{"formula": "Fe", "case": "(001)-oriented slab, ≈7 Å thick, Fe → Mn substitution at the outermost Fe sites", "xc": "RPBE", "density of states within about 0.2 eV of the Fermi energy [states/eV per atom]": 1.123, "spin polarization near the Fermi level [%]": 26.92, "largest local spin magnetic moment μ_spin [Bohr magnetons]": 3.549}
{"formula": "(001)-oriented tetragonal Bi4GaIn3 surface", "sg": "I-42m, #121", "case": "14.7 Å thick film", "xc": "PBEsol", "remark": "doubtful", "density of states within about 0.2 eV of the Fermi energy [states/eV per atom]": 0.259}
{"formula": "Ru3Cu", "sg": "P-6m2", "case": "(11-20) surface, 8.1 Å film", "xc": "PBEsol", "density of states within about 0.2 eV of the Fermi energy [states/eV per atom]": 1.190}
{"formula": "(100)-oriented orthorhombic IrTiO4 surface", "sg": "Cmmm, #65", "case": "9.5 Å thick film", "xc": "LDA", "density of states within about 0.2 eV of the Fermi energy [states/eV per atom]": 0.609}
{"formula": "(001)-oriented orthorhombic PtSi surface", "case": "9.0 Å thick film", "xc": "r²SCAN", "density of states within about 0.2 eV of the Fermi energy [states/eV per atom]": 0.376}
{"formula": "ZrTi2N3", "sg": "I4/mmm", "xc": "r²SCAN", "density of states within about 0.2 eV of the Fermi energy [states/eV per atom]": 0.373}
{"formula": "trigonal TiZrHfSe6", "sg": "P312, #149", "case": "nanosheet, 2-layer", "xc": "PBE+D3(BJ)", "remark": "doubtful", "density of states within about 0.2 eV of the Fermi energy [states/eV per atom]": 0.111}
{"formula": "(11-20)-oriented beta-Nb2N surface", "case": "5.2 Å thick film", "xc": "PBE", "density of states within about 0.2 eV of the Fermi energy [states/eV per atom]": 0.893}
{"formula": "alpha-NiS", "xc": "PBE", "density of states within about 0.2 eV of the Fermi energy [states/eV per atom]": 0.629, "average Fermi velocity [10⁵ m/s]": 3.491}
{"formula": "(010)-oriented orthorhombic ZrP2 surface", "sg": "Pnma, #62", "case": "3.5 Å thick film", "xc": "BLYP", "remark": "doubtful", "density of states within about 0.2 eV of the Fermi energy [states/eV per atom]": 0.343}
{"formula": "NbSiAs", "sg": "P4/nmm", "case": "(100) surface, 7.0 Å film", "xc": "r²SCAN", "density of states within about 0.2 eV of the Fermi energy [states/eV per atom]": 0.499}
{"formula": "(110)-oriented cubic GaRhLi2 surface", "sg": "F-43m, #216", "case": "4.2 Å thick film", "xc": "PBE", "density of states within about 0.2 eV of the Fermi energy [states/eV per atom]": 0.455}
{"formula": "rhombohedral ZrYCl2", "sg": "R3m, #160", "xc": "r2SCAN+D3(BJ)", "density of states within about 0.2 eV of the Fermi energy [states/eV per atom]": 0.776, "average Fermi velocity [10⁵ m/s]": 1.136}
{"formula": "ScN", "case": "(001)-oriented slab, ≈14 Å thick, Sc → Ti substitution at the outermost Sc sites", "xc": "PBEsol", "density of states within about 0.2 eV of the Fermi energy [states/eV per atom]": 0.314, "largest local spin magnetic moment μ_spin [Bohr magnetons]": 0.000}
{"formula": "monoclinic Mn2P2S3Te3", "sg": "Cm, #8", "xc": "rev-vdW-DF2", "density of states within about 0.2 eV of the Fermi energy [states/eV per atom]": 0.343, "spin polarization near the Fermi level [%]": 45.92, "largest local spin magnetic moment μ_spin [Bohr magnetons]": 4.008}
{"formula": "(100)-oriented orthorhombic NiTiSi2 surface", "sg": "Pmn21, #31", "case": "3.8 Å thick film", "xc": "r²SCAN", "density of states within about 0.2 eV of the Fermi energy [states/eV per atom]": 0.577}